WC run on Hf2VRu in P4/mmm, on the lattice of Hf2TaRu finished: electronic density of states near the Fermi level (within about 0.2 eV) = 1.319 states/eV per atom, mean carrier speed at the Fermi energy = 3.091 10⁵ m/s
HSE06 run on TiNbRh6In4 in Fmmm finished: electronic density of states near the Fermi level (within about 0.4 eV) = 0.437 states/eV per atom
HSE06 run on Pb4SnSe5 in R-3m finished: density = 7.718 g/cc, mean nearest-neighbour (NN) spacing = 3.061 Å, a-axis length = 4.337 Å, lattice constant c = 53.19 Å, average of the 6 shortest interatomic distances from the Sn site = 3.022 Å
r2SCAN run on LiMgIr8Zn2Ga4 in I4/mmm finished: density = 15.09 g/cc, mean nearest-neighbour (NN) spacing = 2.591 Å, a-axis length = 6.011 Å, lattice constant c = 12.05 Å, average of the 14 shortest interatomic distances from the Ir site = 2.778 Å
PET-OMat-S (machine-learned potential) run on NiGe2 in C2/m finished: mean atomic volume = 16 Å³/atom
r2SCAN run on CmSe2 in Fm-3m finished: electronic density of states near the Fermi level (within about 0.2 eV) = 0.714 states/eV per atom, mean carrier speed at the Fermi energy = 4.069 10⁵ m/s, spin polarization around the Fermi energy = 13.33 %, maximum atom-resolved spin moment = 6.425 μB
PBEsol run on Ba4AsBr5 in Immm finished: bulk modulus = 23 GPa
PBEsol run on Ru2HfGe2 in I4/mmm finished: mean atomic volume = 16 Å³/atom
PBEsol run on BaIn2 in P6/mmm (remark: doubtful) finished: lattice constant c = 4.265 Å
PBEsol run on Ba4BiO6 in R-3c, +2.4% biaxial strain in the (10-10) plane finished: electronic density of states near the Fermi level (within about 0.4 eV) = 0.235 states/eV per atom, strain energy = 8.641 meV atom⁻¹, average of the two in-plane principal stresses (tension taken as positive) = 2.970 GPa
non-SCC DFTB+LJ (tight binding) run on C8H4N2 in P21/c (remark: doubtful) finished: directionally averaged hole effective mass (harmonic mean) = 9.310 m_e
DD-RSH-CAM run on B2Br3I3 in Pm, at 8 GPa finished: calculated lowest direct bandgap = 3.577 eV
r2SCANh run on LiNbRuGe in F-43m, on the lattice of LiNbRuSi finished: calculated VBM–CBM gap = 1.0 eV
PBEsol+D3 run on vacancy-ordered double perovskite Rb2SeBr6, at 2 GPa finished: conduction-band effective mass = 0.30 m_e
vdW-DF2 run on Pb4CdS3Se2 in I4/mmm, +2.4% uniaxial strain along [001] finished: calculated VBM–CBM gap = 0.3 eV
LDA run on BaRhO6I in P312, at 5 GPa finished: conduction-band effective mass = 1.15 m_e